When initially bare tetragonal SrTiO3(001), SrO-ended, after adsorbing 9.9 HBr per nm² (1.21 nm² cell) is calculated with r2SCAN+rVV10 (remark: a lower structure may exist; a rebuilt layer, which a real surface needn't reach; from a provisional projection), the mean Br-Sr ICOHP (added Br bonded to 3 Sr, with at least one of those over 0.6 Å above it) is -0.84 eV and the mean Br-Sr bond order ICOBI (added Br bonded to 3 Sr, with at least one of those over 0.6 Å above it) is 0.13.